Task: estimate the rev-vdW-DF2 result for SnGe3Te4 (space group Pm) (-1% equibiaxial strain in (001)).
Answer: energy relative to the unstrained cell 1.622 meV/atom and mean in-plane stress, positive in tension -0.782 GPa